Y2In4O9 [P-3c1] / r²SCAN / density: 6.48 g/cm^3 / energy above the convex hull of competing phases: 44 meV per atom / E$_{coh}$: 5.36 eV/atom
AlCs$_3$P$_2$ [No. 12] / r²SCAN+rVV10 / density: 3.55 g/cm^3 / energy above the convex hull of competing phases: 53 meV per atom / E$_{coh}$: 2.79 eV/atom